| crystal | symmetry | case | measured | functional | result |
|---|---|---|---|---|---|
| La2SbN | P4/nmm | - | - | r²SCAN+rVV10 | volume 26.8 Å³ per atom |
| Ti6TaRe2 | C2/m | (310) surface | - | DFT (r2SCAN) | WF 4.52 eV |
| orthorhombic zinc silicon nitride | - | - | - | r²SCAN+rVV10 | volume 10.2 Å³ per atom |
| Zn2SnO4 | P4122 | (001) surface | Zn2SnO4 (Fd-3m): ionisation energy = 7.94 eV, electron affinity = 4.33 eV | r²SCAN+rVV10 | ionisation energy I at the semilocal level 6.50 eV; EA (semi-local DFT) 4.51 eV |
| Ag2InAlSe4 | I-4 | - | - | DFT (r2SCAN) | modulus of rigidity 15 GPa; Young's modulus 42 GPa |
| GeNbTe6 | Pm, #6 | - | - | r²SCAN+rVV10 | E_f -0.14 eV atom⁻¹ |
| CaV3O8 | P21/m | - | - | r²SCAN+U | modulus of rigidity 48 GPa; Young's modulus 120 GPa |
| (101)-oriented KBaVO4 surface | Pnma, #62 | - | - | r²SCAN+rVV10 | E_surf 0.63 J/m² |
| Hg2ZnS3 | Cmc21, #36 | - | - | DFT (r2SCAN) | bulk modulus K 64 GPa |
| Ca6SnO8 | Fm-3m, #225 | P atom occupying a Sn lattice site (P_Sn) | - | the study of a defect in HSE06 (with r²SCAN's lattice and size correction) | donor level below the CBM (HSE06) 0.61 eV; HSE06 defect acceptor level above the VBM 4.34 eV; HSE06 trap depth of the deepest defect level, relative to the nearest band edge 0.61 eV |
| (11-20)-oriented Ba3SnN surface | P63/mmc, #194 | - | - | DFT (r2SCAN) | WF 2.16 eV |
| Gd3AuO6 | P-1, #2 | - | - | DFT (r2SCAN) | modulus of rigidity 62 GPa; Young's modulus 162 GPa |
| Y3ScO6 | Ia-3 | - | - | DFT (r2SCAN) | ρ_calc 4.79 g/cm3; decomposition energy (negative if stable) 29 meV atom⁻¹; cohesive energy per atom 7.19 eV atom⁻¹ |
| (110)-oriented Y2MgGe2 surface | P4/mbm, #127 | - | - | DFT (r2SCAN) | WF 3.38 eV |
| AgCuCdGeSe4 | I-4, #82 | - | - | r²SCAN+rVV10 | modulus of rigidity 18 GPa; Young's modulus 49 GPa |
| (111)-oriented Al3Si surface | Pm-3m, #221 | - | - | RPBE | RPBE ΔE_ads(*N) -1.18 eV |